Calculated properties

| Compound | Space group | Case | Method | Remark | Result |
|---|---|---|---|---|---|
| Na2SnCl4F2 | C2/m | - | r2SCAN+D3(BJ)-ATM | - | me* 0.65 m_e |
| MoHf2 | I4/mmm, #139 | keeping the Ti2Mo lattice | DFT (PBEsol) | - | lowest zone-center optical phonon frequency (negative if imaginary) 118.7 cm⁻¹ |
| Al3VO4Cl4 | Fmm2 | - | HSE06+D3(BJ) | - | G_VRH 38.23 GPa; Young's modulus (Voigt–Reuss–Hill average) 92.85 GPa; maximum atom-resolved spin moment 1.616 μ_B; VRH Poisson's ratio 0.214 |
| BaSr3H4N4 | Imm2 | - | HSE06 hybrid DFT | - | calculated minimum vertical band gap 2.371 eV |
| Rh3Ga | I4/mmm, #139 | - | optPBE-vdW | - | calculated VBM–CBM gap 0.0 eV |
| BaTaN2 | R-3m | - | PET-OMat-S (machine-learned potential) | - | compression modulus 161 GPa |
| Sn2Mn2InLi | Imma, #74 | - | BEEF-vdW | doubtful | spin polarisation of the electronic states near the Fermi level -23.07 % |
| Na4SeS | P4/mmm, #123 | - | PET-OMat-S (machine-learned potential) | - | energy of mixing ΔE_mix (reference states: Na2Se and Na2S, both in space group Fm-3m) 3.953 meV/atom |
| NiCo2Mo3 | P-6m2, #187 | keeping the Mo3Ru2Ni lattice | DFT-LDA | doubtful | net spin moment 0.2 μB per atom |
| Cs2GaScO4 | P2/m | - | r2SCAN meta-GGA | without LO-TO splitting | top zone-centre optical mode 522 cm⁻¹ |
| VW | Pm-3m | 1 + 1 superlattice | r2SCAN meta-GGA | - | electron-phonon coupling strength λ 0.579; mean free path le of conduction electrons at room temperature 8.546 nm |
| TiRh2Al | I4/mmm | - | DFT (PBEsol) | without LO-TO splitting | top zone-centre optical mode 329 cm⁻¹ |